Computed values

- wurtzite AlN (space group P63mc), B on Al's site next to interstitial N, charge 0, spin 1/2, about Cs symmetry, nucleus: Al with 5 N at 1.86 to 2.28 Å, 2.28 Å from the atom with the most spin, mean of 2 alike: PBEsol on HSE06 geometries (remark: the isotropic part lacks core polarization) isotropic ²⁷Al HFCC 30.6 MHz, b(²⁷Al) = (A∥ − A_iso)/2 2.93 MHz